amorphous In-Zn oxide (In:Zn = 1:3), In atom (bonded to 5 O; 2.20 Å from the defect) at an O vacancy (charge +2; the missing O was bonded to 1 In and 2 Zn; nearest metals Zn at 2.2 Å, In at 2.2 Å, Zn at 2.2 Å, Zn at 2.5 Å and Zn at 2.8 Å) by LAK on r²SCAN geometries (remark: such values missed their lab check, which had only other elements; a learned potential made the glass) -> ¹¹⁵In C_Q -217 MHz
pristine niobium (110) substrate, Cl atom (in Cl4Mo; bonded to Mo, and to 3 Nb of the surface; one of 4 alike) of the adsorbed product of the step MoCl5 → MoCl4* + Cl*, coverage 0.81 per nm² by RPBE ΔSCF on r²SCAN+rVV10 geometries (remark: not checked against measurements; the product may have lower forms) -> Cl 2p3/2 binding energy shift relative to Cl bonded to H in gas-phase HCl (work function of the adsorbate-free surface added) -3.03 eV
amorphous oxide with a metal composition of In:Ga:Zn = 10:1:1, O atom (bonded to 3 In; 2.96 Å from the defect) at an O vacancy holding one H (charge +1; as H on metal; the missing O was bonded to 4 In; nearest metals In at 2.1 Å, In at 2.1 Å, In at 2.5 Å, In at 2.9 Å and Zn at 3.7 Å) by DFT (r2SCAN) (remark: such values missed their lab check; a learned potential made the glass) -> oxygen-17 quadrupolar coupling C_Q 4.89 MHz, EFG tensor asymmetry 0.71
gallium arsenide, Au_Ga center, charge +1, spin 3/2, about C3v symmetry, nucleus: Ga with 4 As at 2.45 to 2.46 Å, 4.03 Å from the atom with the most spin, mean of 6 alike by PBEsol on HSE06 geometries (remark: the ground state is unsure; not a gapped ground state in this method) -> N↑ − N↓ in the atom's Voronoi cell 0.018 electrons
reaction in water in which HF, acting with HCl, cleaves the Si–N bond of a Si(CH₃)(OH)₂-NHSiH₃ cluster used to model SiCN, 3 further explicit waters, etchant at 1 mol/L, its parts already together, associative path by PBE0-D3(BJ)/SMD//B3LYP-D4 (remark: this method missed its lab check; ωB97M-V's Si-N barriers are far below those from measured etch rates) -> ΔG‡(25 °C, largest rise from reactants or any earlier minimum) 31.8 kJ mol⁻¹, log10 of the pseudo-first-order Eyring rate constant per bond in s⁻¹ at 25 °C and 1 mol/L preassociated etchant 7.2
decomposition of surface-bound (CH₃)₂NNH₂ to surface-bound CH₃N(CH₂)NH₂ and H on Mo(110) with 2.9 coadsorbed (CH₃)₃CN per nm², 1.75 nm² cell by optB88-vdW//rev-vdW-DF2 (remark: the same calculation in rev-vdW-DF2 missed its lab check on clean surfaces' barriers; any barrier to entering the layer is left out) -> ETS relative to the gas-phase reactant -0.08 eV
TiAlN₂ (I4₁/amd), Pᵢ center, most stable site, P taken from P2 gas by r²SCAN+rVV10 on rescaled r²SCAN geometries (remark: not checked against measurements; the small cell strains the interstitial, raising its energy) -> dissolution energy neglecting zero-point vibrations 6.59 eV, ΔE_sol (with r2SCAN ZPE correction) 6.65 eV
monolayer ZrSSe on monolayer HfSe₂, Se-Zr-S from the bottom, in the stacking halfway between AbC AcB and AbC BaC, sites lettered from the bottom, anions in capitals, strained to a common lattice by r²SCAN+rVV10 (remark: not checked against measurements) -> ΔE vs. AbC AcB stacking 12.85 meV per unit cell, perpendicular distance between facing atomic planes of neighbouring layers 3.271 angstrom, ΔV (top vacuum − bottom vacuum) 44.8 mV